{"compound": "CaF2-type platinum dialuminide", "system": "(111) face, slab thickness = 6.8 Å", "method": "revPBE", "surface energy [J/m²]": 1.16}
{"compound": "Mg₂Cd₂HgS₅", "space_group": "R3m", "system": "(112̄0) face, slab thickness = 4.1 Å", "method": "PBEsol", "surface energy [J/m²]": 0.39}
{"compound": "L1₀-ordered AuAg", "system": "(101) face, slab thickness = 7.2 Å", "method": "MACE-MPA-0 (machine-learned potential)", "surface energy [J/m²]": 0.67}
{"compound": "Si2CGe", "space_group": "R3m", "system": "(11-20) surface, 8.4 Å film", "method": "PET-MAD-S 1.6 (machine-learned potential)", "remark": "doubtful: the cells may differ in a second way, such as a distortion that only some of them made, so their differences needn't come from the stated change", "surface energy [J/m²]": 0.64}